[MACE-MPA-0 (machine-learned potential)] VNbS4, ultrathin sheet, -1% uniaxial strain along a shortest lattice vector: energy relative to the unstrained cell = 0.950 meV/atom, uniaxial stress, positive in tension = -1.004 N/m
[PET-MAD-S 1.6 (machine-learned potential)] Sn3Si4Ge7 [R3m] (remark: without LO-TO splitting): highest zone-center phonon frequency = 400 cm⁻¹
[DFT (PBE)] Ca2MgMoO6 [I4/m]: density = 4.158 g/cm³, mean distance to the nearest neighbour = 2.038 Å, lattice constant a = 5.476 Å, lattice constant c = 7.896 Å, mean distance from the Ca site to its 12 nearest neighbours = 2.772 Å
[Stillinger-Weber (force field)] wurtzite zinc selenide [P6_3mc], -0.5% uniaxial strain along [0001]: energy relative to the unstrained cell = 0.137 meV/atom, uniaxial stress, positive in tension = -0.384 GPa
[DFT (PBE)] HfSnSe2S2, ultrathin sheet, +1.6% uniaxial strain in its plane, at right angles to a shortest lattice vector (remark: doubtful): work function = 6.01 eV
[DFT (PBEsol)] Zn3SeTe2 [I-4m2], Imm2 order: volume = 25.9 Å³ per atom
[DFT (r2SCAN)] Nb [Im-3m], -1% biaxial strain in the (001) plane: density of states within about 0.2 eV of the Fermi level = 1.439 states/eV per atom, mean Fermi velocity = 5.876 10⁵ m/s, energy relative to the unstrained cell = 2.652 meV/atom, mean in-plane stress, positive in tension = -2.394 GPa
[MACE-MPA-0 (machine-learned potential)] Mn3Ni2AgP3 [Amm2], -0.8% biaxial strain in the (001) plane: energy relative to the unstrained cell = 0.832 meV/atom, mean in-plane stress, positive in tension = -1.303 GPa
[DFT (PBEsol)] Mo3RuNi2Si3 [P3m1]: density of states within about 0.2 eV of the Fermi level = 0.312 states/eV per atom
[PBE+D3(BJ)] MoSTe [P-3m1]: lattice constant a = 3.311 Å, lattice constant c = 25.83 Å, density = 6.923 g/cm³, mean distance to the nearest neighbour = 2.565 Å
[PET-OMAD-S (machine-learned potential)] PZT 60/40 [Cm], -1% uniaxial strain along [100]: volume = 13.6 Å³ per atom
[DFT (r2SCAN)] Ca2Si2AsP2Br3 [Cm] (remark: doubtful: it includes the strain energy of another functional's geometry): formation energy = -0.80 eV per atom